Computed values

CHGNet 0.3.0+D3(BJ) (machine-learned potential) run on alpha-Bi₂Te₃, freestanding sheet, 1L finished: cleavage energy = 0.4 J/m2
WC run on BGaP₂(112̄0) surface [P3m1, no. 156], 8.8 Å slab finished: ionization energy = 4.9 eV
PBE+D3(BJ) run on AlGaIn₂SSe₃ [P3m1, no. 156], substitutional Ge on the Al site (GeAl), 1/4 substitution finished: substitution energy = 1.6 eV
GGA-PBE run on Sn(100) surface [Imma, no. 74], 8.6 Å slab finished: mean distance to the nearest neighbour = 3.053 Å, distance between the film's outermost nuclei = 5.575 Å, shortest distance between two atoms = 3.044 Å
MS2 run on BCr₂LaO₆ [R32, no. 155], neutral Cr on the La site (CrLa), 40-atom simulation cell finished: net spin moment of the cell = 2.999 μB, largest spin moment on one atom = 2.694 μB
PET-OMAD-S (machine-learned potential) run on Ti2HfCN2 [P3m1], neutral Hf vacancy, 24-atom cell, from the pure elements finished: formation energy = 5.5 eV
rev-vdW-DF2 run on trigonal GeSb₄Te₇, neutral Te vacancy defect (VTe) (site 1 of 4), 36-atom simulation cell finished: mean outward shift of the defect site's first shell of neighbours = -0.163 Å, largest shift of a host atom = 0.177 Å
HSE06+D4 run on 15R-SZn(112̄0) surface, 5.7 Å slab finished: theoretical band gap = 3.8 eV; vs experimental value: bulk SZn (β, F-43m): band gap = 3.6 eV (0 K)